DFT results

hexagonal CrN (P63/mmc) by DFT (r2SCAN) -> E_form -0.84 eV atom⁻¹ [lab value: CrN (Fm-3m): formation enthalpy -29.8 kcal/mol (298 K)]
triclinic Ag2InAsS4 (P1) by DFT (r2SCAN) -> electron effective mass 0.83 m0